CaCoO₃ (calcium cobalt oxide) (Cmcm), double counting: following, kelvin: 600 by r²SCAN+DMFT at 600 K, paramagnetic => DMFT-calculated electronic gap of the paramagnet 0.0 eV, maximum persistent local moment μ_loc (one Cartesian component, paramagnetic DMFT) 0.83 μB, largest equal-time local moment ⟨m_z²⟩^(1/2) from dynamical mean-field theory (DMFT) 1.51 μB
Fe₁₅Ir intermetallic (Pm-3m), double counting: fixed, kelvin: 600 by r²SCAN+DMFT at 600 K with a fixed double counting, paramagnetic => DMFT-calculated electronic gap of the paramagnet 0.0 eV, maximum persistent local moment μ_loc (one Cartesian component, paramagnetic DMFT) 1.99 μB, largest equal-time local moment ⟨m_z²⟩^(1/2) from dynamical mean-field theory (DMFT) 2.45 μB